Calculated properties

## monoclinic HfO2 (space group No. 14), complex formed by an O vacancy defect and Ca incorporated on the Hf sublattice, at the O site with 3 Hf neighbors (average distance 2.08 Å), spin moment 0 μB in the +2 charge state and 1 μB in the +1 charge state, with the +2 charge state in a metastable structure
HISS results
remark: may be a broken-symmetry spin state; one charge is never the lowest (negative U); the host also self-traps holes; from an extrapolated curve; such barriers missed their lab check, and real ones can be far lower
classical h⁺ capture barrier (CCD curve crossing, q_initial = +1): 0.07 eV
Marcus hole-capture barrier, q = +1: 0.07 eV

## bare Nb(110), ordered monolayer of the thiol C12H26S (R-SH → RS* + ½ H2, R = dodecyl)
r²SCAN+rVV10 on rev-vdW-DF2 geometries results
remark: not checked against measurements; a small difference, which magnifies errors
incremental reaction energy per added molecule (3.72 → 4.34 nm⁻², negative if exothermic): -4.1 eV
incremental reaction energy per added molecule (4.34 → 5.21 nm⁻², negative if exothermic): -2.6 eV

## α-cristobalite SiO2(101) with a single-silanol density of 4.9 nm⁻², band of the symmetric C-H stretch of CH3 bonded to Al (one mode per cell) at the reacting site after the step O-SiMe3* + AlMe2(OiPr) → O-AlMe(OiPr)* + SiMe4 (earlier: SiMe3(NMe2) binds at O-H and loses NMe2 as HNMe2), slab model with a cell area of 1.6 nm²
rev-vdW-DF2 results
remark: such values missed their lab check in r2SCAN+rVV10; the product may have lower forms
ω_harm: 2926 cm^-1

## sinoite (Si2N2O), complex formed by an O-on-N antisite defect and B incorporated on the Si sublattice, most stable geometry for each charge state
r2SCAN meta-GGA results
remark: the pair may not be bound; not checked against measurements
minimum eigenvalue of the elastic dipole tensor P(q = -2), electron chemical potential at the VBM (positive for a defect that expands the host): -12.9 eV
median eigenvalue of Pij for q = -2 and EF = Ev (positive = lattice expansion): 4.6 eV
largest elastic dipole eigenvalue at charge -2, Fermi energy at the valence-band maximum (positive if the lattice expands): 14.2 eV

## Hf2Si2O5N2 (amorphous), reaction Si-O + NH3 → Si-NH2 + H-O of one molecule with one Si-O bond, representative site, bond length 1.6 Å, first shell of attacked Si: 2 O + 2 N, first shell of leaving O: 1 Si + 2 Hf at 94° and 154° to the bond
rev-vdW-DF2 on r²SCAN+rVV10 geometries results
remark: the same calculation in r2SCAN+rVV10 missed its lab check on reaction energies; a learned potential made the glass; other bonds change too; the search is unsure in glasses with a metal
overall reaction energy from the free gas molecule and guest-free glass to the product (negative if downhill): 1.11 eV

## (110)-oriented silicon in which every top surface atom carries one H atom, etch step Cl2(g) → Cl (on the site's neighbour Si) + Cl (on the site's own Si), with the surface's Si-Si parted (the first reaction of Cl2 near the Si-Si back bond of (*Si)(*SiH)2SiH), lateral cell size: 1.25 nm²
transition-state theory on HSE06-D3(BJ)//r²SCAN+rVV10 with a CCSD(T) cluster correction results
remark: r2SCAN+rVV10 missed its lab check on barriers; another bond may react more easily
common logarithm of the rate in s⁻¹ per empty site for crossing the barrier from the gas at 1 Torr and 25 °C: -13.5
common logarithm of the rate in s⁻¹ per empty site for crossing the barrier from the gas at 1 Torr and 250 °C: -6.5
common logarithm of the rate in s⁻¹ per empty site for crossing the barrier from the gas at 1 Torr and 600 °C: -2.6
decadic logarithm of the barrier-crossing rate constant in s⁻¹ from the adsorbed state at 25 °C: -5.8
decadic logarithm of the barrier-crossing rate constant in s⁻¹ from the adsorbed state at 250 °C: 2.0

## InAs (F-43m) with Sn on 3.12% of the As sites (5.6×10²⁰ cm⁻³), periodic array of neutral dopants, at the undoped r2SCAN+rVV10 lattice, no spin-orbit coupling
LAK on r²SCAN geometries results
remark: the same calculation in HSE06 missed its lab check
calculated doped-minus-undoped band gap difference using the host-like band edges: -0.129 eV

## MgZnO2 (Pmc21) with Nb on 12.5% of the Mg sites (2.6×10²¹ cm⁻³), ordered alloy, periodic array of neutral dopants, at the undoped r2SCAN lattice, no spin-orbit coupling
r2SCAN meta-GGA results
remark: not checked against measurements; one dopant per cell can't show mixed charge states
number of free electrons donated by each dopant atom: 1

## film of SiO2 on (001) Si0.75Ge0.25 fully strained to Si, Si atom (bonded to 4 Si at 2.37 to 2.61 Å; 2.1 Å from the defect's centre; 6.6 Å into the Si0.75Ge0.25 from the interface) at a Ge vacancy (charge -2; 7.7 Å into the Si0.75Ge0.25 from the interface) in a stack
HSE06 hybrid DFT results
remark: one small model of the interface; the alloy is an ordered stand-in
silicon partial atomic charge (IAO scheme, ground state): -0.10 e

## beta-Si3N4 (space group No. 176), Tc incorporated on the Si sublattice, total spin moment of 0 μB in the -1 charge state and 1 μB in the -2 charge state
DD-r²SCAN results
remark: a lower electronic state was found; such values missed their lab check
Eem^vert (e⁻ capture, initial q = -1): 0.91 eV
vertical photoionisation energy for electron release from charge state -2: 2.67 eV
Eem^vert (h⁺ capture, initial q = -2): 4.28 eV
vertical optical ionization energy, hole to the valence band, initial charge state -1: 6.04 eV

## GeSe (amorphous), reaction Ge-Se + NH3 → Ge-NH2 + H-Se of one molecule with one Ge-Se bond, representative scissile bond of 2.4 Å, attacked Ge center 4-fold coordinated by Se, departing Se 2-fold by Ge with a bond angle of 98°
r²SCAN on r²SCAN+rVV10 geometries results
remark: barely checked against measurements; a learned potential made the glass; probably about 0.2 eV too low, to judge by coupled cluster on molecules; a higher saddle may lie on the way
saddle-point energy (isolated molecule + pristine glass taken as zero): 1.88 eV

## ordered Mg0.75Cd0.25Te (space group No. 215), Ta incorporated on the Mg sublattice, ordered alloy
HSE06 hybrid DFT results
Ta–Te nearest-neighbour bond length for charge +3: 2.63 angstrom
off-center displacement of Ta (charge state +3): 0.02 angstrom
Ta–Te nearest-neighbour bond length for charge +2: 2.68 angstrom
off-center displacement of Ta (charge state +2): 0.01 angstrom
Ta–Te nearest-neighbour bond length for charge +1: 2.74 angstrom
off-center displacement of Ta (charge state +1): 0.01 angstrom

## gaseous Ge(allyl)2, name: bis(allyl)germanium
G0W0@ωB97X-D3(BJ)//ωB97X-D3(BJ) results
binding energy of occupied level 7 counted down from the HOMO, degenerate levels counted once: 13.5 eV
binding energy of occupied level 8 counted down from the HOMO, degenerate levels counted once: 14.5 eV
binding energy of occupied level 9 counted down from the HOMO, degenerate levels counted once: 14.9 eV
binding energy of occupied level 10 counted down from the HOMO, degenerate levels counted once: 15.5 eV
binding energy of occupied level 11 counted down from the HOMO, degenerate levels counted once: 15.7 eV
binding energy of occupied level 12 counted down from the HOMO, degenerate levels counted once: 16.7 eV

## orthorhombic Sb2Se3, vanadium incorporated on the Sb sublattice, substituting at Wyckoff site 4c with 5 Se around it at a mean 2.84 Å, best-case growth environment for doping, V at -2.58 eV and Sb at -0.71 eV versus their elemental reservoirs
r²SCAN+rVV10 with HSE06 band edges results
remark: not checked against measurements
formation energy at the VBM for charge state +2: 0.07 eV
formation energy at the VBM for charge state +1: 0.35 eV
formation energy at the VBM for charge state 0: 0.93 eV
formation energy at the VBM for charge state -1: 1.76 eV
energy of defect formation with the Fermi level at the gap centre: 0.93 eV

## reaction Ru(C2H5)Cp(CO)2* + H* → RuCp(CO)2* + C2H6* on Ru(10-15) precovered with 11.8 H per nm², periodic surface cell of 1.69 square nanometres
RPBE//rev-vdW-DF2 results
activation barrier with respect to the separately adsorbed reactants: 0.27 eV

## ZrB2 (space group No. 191), Sb incorporated on the Zr sublattice
PBEsol on r²SCAN geometries results
remark: not checked against measurements; may not be converged with the cell's size
dissolution energy of Sb with elemental bulk Sb and Zr as reference states: 7.37 eV

## Mo (space group No. 229), large monolayer-high island on the (110) surface, no reconstruction, equilibrium shape at 0 K from the energies of steps running along [1-10], [1-11] and [001]
r²SCAN+rVV10 on rescaled PBEsol geometries results
remark: this method missed its lab check
island aspect ratio (maximum width/minimum width): 1.33
fraction of the island perimeter made up of steps along [1-10]: 10 %
fraction of the island perimeter made up of steps along [1-11]: 73 %
fraction of the island perimeter made up of steps along [001]: 17 %

## aqueous cleavage of the Si-C bond of Si(OH)F2-CH2SiH3 (a cluster model of SiC or SiCO) by HF with H3O⁺, 1 M pre-complexed etchant, +3 explicit H2O, associative route
B3LYP-D4/C-PCM results
remark: this method missed its lab check
rise in G at 25 °C evaluated between the same two points as the ωB97M-V barrier: 163.1 kJ/mol

## amorphous phase of In-Ga-Zn-O with 1:1:2 cation stoichiometry, metal with a share of the trapped electrons at an O vacancy (charge 0)
HSE06 on r²SCAN geometries results
remark: such values missed their lab check; a learned potential made the glass; some sites may ionize in a larger cell; some sites include a lasting rearrangement of the glass
average magnitude of C_Q(⁶⁷Zn) over 10 such Zn sites: 19.8 MHz
min abs(C_Q) of ⁶⁷Zn over 10 sites where the atom is Zn: 9.0 MHz
⁶⁷Zn C_Q magnitude (max of 10 Zn sites): 40.0 MHz
1σ dispersion in the magnitude of C_Q (e²qQ/h) for ⁶⁷Zn over 10 zinc sites: 10.7 MHz

## a-Ga2O3, O atom (neighbours Ga at 1.81 Å (which has 4 O), Ga at 1.82 Å (4 O), Ga at 1.92 Å (3 O); 3.01 Å from the defect) at an O vacancy (charge 0; the missing O was bonded to 3 Ga; nearest metals Ga at 1.6 Å, Ga at 1.6 Å, Ga at 2.7 Å, Ga at 3.1 Å and Ga at 3.6 Å), spectrum broadened by 1 eV, photon energies calibrated using the experimental ZnO peak
r²SCAN with half a core hole results
remark: not checked against measurements; a learned potential made the glass
O K-edge absorption cross section at the 1st of 2 peaks: 1.39 Mb
cross section at the 2nd of 2 maxima in the O K-edge NEXAFS: 0.46 Mb

## Al3Hf (space group No. 139), freestanding (001) thin film (t = 0.66 nm), D0₂₂ structure, 3 atomic layers, Al-terminated on both faces, 300 K, current along [010]
RPBE on rescaled r²SCAN geometries results
remark: not checked against measurements
width-normalized ballistic conductance at ΔEF = -0.2 eV: 3.67 G₀/nm
width-normalized ballistic conductance at ΔEF = -0.1 eV: 3.88 G₀/nm
width-normalized ballistic conductance at ΔEF = +0.1 eV: 5.83 G₀/nm
width-normalized ballistic conductance at ΔEF = +0.2 eV: 6.11 G₀/nm

## bare zinc-blende ZnS(110), Cl atom (bonded to Mo; one of 2 alike) of intact adsorbed MoO2Cl2, at a coverage of 0.82/nm²
PBEsol ΔSCF on r²SCAN+rVV10 geometries results
remark: its lab check passed, but had no case like this; less sure, as electrons probably drifted into a level that the hole pulls down
Cl 2p3/2 binding energy (referenced to the vacuum level of the adsorbate-free surface, calibrated to one measured line): 204.27 eV

## the gas-phase ion-pair formation e⁻ + Ti(NHMe)(NMe2)3 → Ti(NHMe)(NMe2)2⁺ + NMe2⁻ + e⁻
ωB97M-V//ωB97X-D3(BJ) results
remark: not checked against measurements
0 K thermochemical threshold energy: 8.58 eV

## C (space group Fd-3m), Li on C's site, charge -1, spin 1, about Cs symmetry, nucleus: C with 3 C at 1.47 to 1.50 Å and 1 Li at 1.71 Å, 2.84 Å from the atom with the most spin
r²SCAN on HSE06 geometries results
Voronoi atomic spin population ρ: 0.230 electrons

## reaction CH3OH* → CH3* + OH* on Rh(111) precovered with 1.9 (MeCp) per nm², periodic surface cell of 1.57 square nanometres
rev-vdW-DF2 results
remark: not checked against measurements
reaction energy with each species adsorbed separately: -0.22 eV

## wurtzite InN, Hf incorporated on the In sublattice, 1E20 defects/cc, defect charge +1, free-carrier scattering off
r²SCAN + T-matrix and Boltzmann transport results
remark: this method missed its lab check on dopants that give free carriers; the defect's scattering is probably a little low
in-plane (⊥ c) lattice thermal conductivity at 300 K: 91.3 W/(m K)
κph(300 K) along c: 97.6 W/(m K)

## a-GaZnO (Ga:Zn = 5:1), Ga atom (neighbours O at 1.85, 1.86 and 1.89 Å; H at 2.10 Å; nearest metal Ga at 2.70 Å; 1.72 Å from the defect) with the most spin in its sphere at an O vacancy holding one H (charge 0; as H on metal; the missing O was bonded to 3 Ga; nearest metals Ga at 1.6 Å, Ga at 1.7 Å, Ga at 2.3 Å, Ga at 3.3 Å and Ga at 3.4 Å)
LAK on r²SCAN geometries results
remark: a learned potential made the glass; this form is never the stable one in HSE06
s-orbital spin population in the atom's PAW sphere: 0.134 electrons
p component of the local spin magnetization in the PAW sphere: 0.104 electrons
l = 2 spin population in the atom's PAW augmentation sphere: 0.002 electrons

## Si at the fcc Al Σ5 (210)[001] symmetric tilt GB, Al substitutional site, 2.0 Å off the boundary plane, 1 solute/0.89 nm²
r2SCAN meta-GGA results
remark: this method missed its lab check
segregation energy from substitutional solution in bulk aluminum (negative when the solute is bound): -0.14 eV

## Nb substituting for Zr in amorphous Cu50Zr50, averaged over sites
PBEsol on r²SCAN geometries results
remark: not checked against measurements; a learned potential made the glass; only 1 site gave a value; sites were chosen for an easy hop of the host's atom
binding energy with an adjacent zirconium vacancy, positive when binding is favorable: -0.36 eV
migration barrier into a neighboring Zr vacancy: 0.47 eV

## 2×1-reconstructed, hydrogen-passivated silicon (001) surface under −1.5% epitaxial strain, neutral In atom on Si's site, computational cell spanning 2.29 nm^2
HSE06-D3(BJ)//r²SCAN+rVV10 results
remark: its electronic state is in doubt; its k-points omit Γ, so the gap may be too wide
calculated gap of the thin slab including surface states, with In in the top atomic layer: 0.56 eV
highest occupied level of the slab with In in the top atomic layer, relative to vacuum: -5.28 eV
lowest unoccupied level of the slab with In in the top atomic layer, relative to vacuum: -4.72 eV
calculated Eg,slab with In in the second atomic layer, surface states included: 0.32 eV
E_HOMO of the slab with In in the second atomic layer, referenced to the vacuum level: -5.16 eV
lowest unoccupied level of the slab with indium in the second atomic layer, relative to vacuum: -4.85 eV

## amorphous phase of In-Ga-Zn-O with 5:1:6 cation stoichiometry, In atom (with a share of the trapped electrons; neighbours O at 2.08, 2.17, 2.23 and 2.39 Å; nearest metal In at 2.96 Å; 3.98 Å from the defect) at an O vacancy holding one H (charge -1; as H on metal; the missing O was bonded to 4 Zn; nearest metals Zn at 1.8 Å, Zn at 1.9 Å, Zn at 2.1 Å, Zn at 2.1 Å and Ga at 3.5 Å)
r2SCAN meta-GGA results
remark: not checked against measurements; a learned potential made the glass; it may ionize in a larger cell; metals trap two of the electrons, and in HSE06 such forms are almost never as stable as charge +1; without the cell's charged background, about 0.2 eV higher per unit of positive charge; with the core hole its sign may differ
initial-state contribution to the In 1s binding energy shift from the average over In atoms in the defect-free film: -0.19 eV
initial-state In 1s core-level shift (CLS) from the same atom's binding energy in the pristine structure: -0.09 eV

## attack of H2SO4(aq) that breaks the Si–N bond of Si(NHSiH3)3-NH2 (a cluster representing silicon nitride), reactants plus 3 explicit H2O, preformed etchant complex conc. 1 M, associative mechanism, alt. to lowest path found
ωB97M-V/C-PCM//B3LYP-D4 results
remark: this method missed its lab check; rough, as a constrained structure stands in for a saddle; ωB97M-V's Si-N barriers are far below those from measured etch rates
overall free-energy barrier ΔG‡ (25 °C, largest climb from the reactants or any earlier minimum): 77.8 kJ/mol